| Formula | Symmetry | Case | Method | Remark | Result |
|---|---|---|---|---|---|
| orthorhombic TiW₂ | #65 | - | r2SCAN | - | DOS near EF (about ±0.2 eV) 1.081 states/eV per atom; ħω_p (directional average) 6.549 eV; direction-averaged resistivity scaling figure of merit (ρ0λ) 6.124 10⁻¹⁶ Ω m² |
| Ti3RuAl2N2 | P3m1 | - | WC | - | DOS near EF (about ±0.2 eV) 0.657 states/eV per atom |
| GaTi₂N MAX phase | - | - | PBEsol+SOC | - | DOS near EF (about ±0.2 eV) 0.418 states/eV per atom |
| cubic Fe₄VMg | #216 | using the MgTiFe₄ cell parameters | SCAN | doubtful | DOS near EF (about ±0.2 eV) 0.388 states/eV per atom; spin polarization near the Fermi level -10.04 %; highest spin magnetic moment among all atomic sites 2.552 Bohr magnetons |
| monoclinic PbSiGe₂ | #12 | uniaxial [010] strain of +3%, laterally clamped | AM05 | - | DOS near EF (about ±0.2 eV) 0.079 states/eV per atom |
| orthorhombic ordered Sn₀.₂₅Si₀.₇₅ | #63 | -2% biaxial strain parallel to (001) | r2SCAN | - | DOS near EF (about ±0.2 eV) 0.075 states/eV per atom; ΔE vs. the undeformed cell 9.446 meV/atom; direction-averaged in-plane stress σip (positive for tension) -3.340 GPa |
| tetragonal Mo₄Ta | #87 | +1.2% biaxial strain parallel to (001) | r2SCAN | - | DOS near EF (about ±0.2 eV) 0.456 states/eV per atom; ΔE vs. the undeformed cell 7.404 meV/atom; direction-averaged in-plane stress σip (positive for tension) 5.938 GPa |
| orthorhombic Al₂Mo₃Nb₃ | #25 | - | LDA | - | DOS near EF (about ±0.2 eV) 0.955 states/eV per atom |
| monoclinic ordered NiTe₀.₂₅S₀.₇₅ | #6 | uniaxially strained by -0.75% along [100] | HSE06 | - | DOS near EF (about ±0.2 eV) 0.493 states/eV per atom |
| tetragonal AgYLaCa | #99 | - | WC | - | DOS near EF (about ±0.2 eV) 1.204 states/eV per atom |
| tetragonal Sn₄PdPt | #123 | - | HSE06 | - | DOS near EF (about ±0.2 eV) 0.303 states/eV per atom |
| rhombohedral Nb₅Ti₂ | #166 | - | BEEF-vdW | - | DOS near EF (about ±0.2 eV) 1.597 states/eV per atom |
| MgTi2Au3 | P4/mmm | - | LDA+SOC | - | DOS near EF (about ±0.2 eV) 1.088 states/eV per atom; highest spin magnetic moment among all atomic sites 0.000 Bohr magnetons |
| Ga2Se2Te | R-3m | - | HSE06 | - | DOS near EF (about ±0.2 eV) 0.201 states/eV per atom |
| trigonal Ru₃MoTaTi | #156 | - | PBEsol | - | DOS near EF (about ±0.2 eV) 1.219 states/eV per atom; ħω_p (directional average) 3.791 eV; intraband plasma frequency ωp (E ∥ ab) 3.598 eV; c-axis unscreened plasma energy 4.150 eV; direction-averaged resistivity scaling figure of merit (ρ0λ) 9.607 10⁻¹⁶ Ω m²; resistivity–mean free path product in the basal plane 10.19 10⁻¹⁶ Ω m² |
| cubic Sn₂Ti₆O | #225 | - | PBEsol | - | DOS near EF (about ±0.2 eV) 1.237 states/eV per atom |
| trigonal Al₄CuAg₂Ir | #156 | uniaxially strained by -1.6% along [112̄0] | PBEsol | - | DOS near EF (about ±0.2 eV) 0.231 states/eV per atom; ΔE vs. the undeformed cell 1.567 meV/atom; uniaxial stress (tension positive) -2.037 GPa |
| rhombohedral RhMnF₆ | #148 | - | PBEsol | not the ground state | DOS near EF (about ±0.2 eV) 0.634 states/eV per atom; spin polarization near the Fermi level 100 %; G_VRH 12.33 GPa; polycrystalline Young's modulus (Hill) 33.18 GPa; C11 49.22 GPa; C12 13.12 GPa |
| rhombohedral Ag₂CaGe | #166 | - | r2SCAN+SOC | - | DOS near EF (about ±0.2 eV) 0.265 states/eV per atom; mean magnitude of the group velocity on the Fermi surface 7.342 10⁵ m/s |
| tetragonal Ir₂VTa | #119 | - | LDA | - | DOS near EF (about ±0.2 eV) 0.893 states/eV per atom; mean magnitude of the group velocity on the Fermi surface 3.423 10⁵ m/s |
| cubic CuMoTi₂ | #225 | - | r2SCAN | - | DOS near EF (about ±0.2 eV) 0.759 states/eV per atom; mean magnitude of the group velocity on the Fermi surface 3.756 10⁵ m/s; G_VRH 65.57 GPa; polycrystalline Young's modulus (Hill) 173.7 GPa; C11 239.0 GPa; C12 128.2 GPa |
| hexagonal Nb₃Ta₄ | #191 | - | r2SCAN-L | - | DOS near EF (about ±0.2 eV) 0.965 states/eV per atom |
| CaPd3Ge | P4mm | - | r2SCAN | - | DOS near EF (about ±0.2 eV) 0.249 states/eV per atom; ħω_p (directional average) 4.461 eV; intraband plasma frequency ωp (E ∥ ab) 4.202 eV; c-axis unscreened plasma energy 4.938 eV; direction-averaged resistivity scaling figure of merit (ρ0λ) 20.16 10⁻¹⁶ Ω m²; resistivity–mean free path product in the basal plane 22.44 10⁻¹⁶ Ω m² |
| tetragonal Nb₄TiTaSi₄ | #83 | - | LDA (VWN) | - | DOS near EF (about ±0.2 eV) 0.563 states/eV per atom |